Simulation summary

Compound & Space group & Theory & Remark & v_t (polycrystal) [km/s] & Debye temperature derived from elastic moduli [K] \\
\hline
Ta3Nb2Te4 & Cm & GGA-PBEsol & - & 2.008 & 242.0 \\
Y6Cu2ZnAg3 & I4mm & PET-OMAD-S (machine-learned potential) & - & 2.111 & 251.7 \\
Cr2In4SeS7 & Cm & PET-OMat-S (machine-learned potential) & - & 2.045 & 241.2 \\
Pt3AgAu & Cm & EAM (force field) & - & 1.551 & 209.4 \\
Cd3ZnHgSeTe4 & Pm & Stillinger-Weber (force field) & - & 1.795 & 189.4 \\
TiWRu3Co2Ni & I212121 & PET-OMat-S (machine-learned potential) & - & 3.077 & 434.9 \\
Fe6BSiGe & P-6 & GGA-PBEsol & - & 3.533 & 533.7 \\
Ti2Cu3Al & P63/mmc & GGA-PBEsol & - & 3.356 & 466.1 \\
Tl5In3Te4 & P3m1 & PET-OMAD-S (machine-learned potential) & - & 1.196 & 125.2 \\
Pd5Ag2CuAuSn3 & Cm & GGA-PBEsol & - & 1.576 & 209.1 \\
Mg3CdHf4Pt6 & Pm & PET-MAD-S 1.6 (machine-learned potential) & - & 1.816 & 228.9 \\
Ti6AlSnC2 & Fm-3m & r²SCAN & - & 3.856 & 522.0 \\
AgAu3Sn4Sb4 & P-43m & GGA-PBEsol & - & 0.940 & 108.4 \\
Ta2TiCr3P3 & Amm2 & PET-OMat-S (machine-learned potential) & - & 3.783 & 531.3 \\
K2Li4SbAs & Pmm2 & MACE-MPA-0 (machine-learned potential) & - & 2.273 & 254.6 \\
Sb2Te2SeS & P-1 & SOGGA & - & 1.401 & 153.9 \\
BaSr2Y3Ag3In3 & Imm2 & PET-OMAD-S (machine-learned potential) & - & 1.331 & 147.9 \\
HfSb3 & Cmcm & GGA-PBEsol & - & 2.277 & 261.6 \\
K2PtI3Br & Amm2 & GGA-PBEsol & - & 1.118 & 109.5 \\
RhNbO4 & P2/c & GGA-PBEsol & - & 3.313 & 501.5 \\
Rb4Cu3AuO8 & Cm & MACE-MPA-0 (machine-learned potential) & - & 1.871 & 226.2 \\
In2Al3P4Sb & Cm & GGA-PBEsol & - & 3.037 & 350.6 \\
Cs2U2HfTiTe10 & P2/m & PET-OMat-S (machine-learned potential) & - & 1.276 & 127.4 \\
GaAlIn3BP6 & Cm & PET-MAD-S 1.6+D3(BJ) (machine-learned potential) & - & 3.159 & 380.4 \\
Zr2TiCo3Cu6 & Fmmm & r²SCAN & - & 2.514 & 358.8 \\
Sr4Ir2Cd3In & Cm & MACE-MPA-0 (machine-learned potential) & - & 1.529 & 165.3 \\
MnFe2Co3 & P4/mmm & GGA-PBEsol & - & 3.707 & 550.1 \\
Zr6BiSb2O6 & Fmmm & MACE-MPA-0 (machine-learned potential) & - & 2.543 & 335.5 \\
TiV2Mn & Immm & r²SCAN & - & 2.692 & 383.4 \\
SrMnRhGe2 & I-4m2 & GGA-PBEsol & - & 2.765 & 346.8 \\
FeRu2Ir8 & Cm & MACE-MPA-0 (machine-learned potential) & not the ground state & 3.394 & 464.0 \\
Ir10CoNi & Cm & PET-OMat-S (machine-learned potential) & - & 2.454 & 339.0 \\